DFT results

[HSE06] MgBeTe2 (space group I-42d): high-frequency dielectric constant = 5.94, refractive index = 2.44, n_max − n_min = 0.016, sub-bandgap reflectance = 0.175, electronic dipole polarizability = 16.3 Å³ per formula unit
[r2SCAN] BaAu2(SO4)4 (space group C2/m): high-frequency dielectric constant = 2.93, ionic permittivity = 2.58, refractive index = 1.71, n_max − n_min = 0.437, sub-bandgap reflectance = 0.069, electronic dipole polarizability = 35.5 Å³ per formula unit
[HSE06] BaMgPF (space group P4/nmm): high-frequency dielectric constant = 5.03, refractive index = 2.24, n_max − n_min = 0.303, sub-bandgap reflectance = 0.147, electronic dipole polarizability = 12.1 Å³ per formula unit
[HSE06] spinel tritin tetranitride (space group Fd-3m): high-frequency dielectric constant = 6.73, refractive index = 2.59, n_max − n_min = 0.000, sub-bandgap reflectance = 0.197, electronic dipole polarizability = 14.5 Å³ per formula unit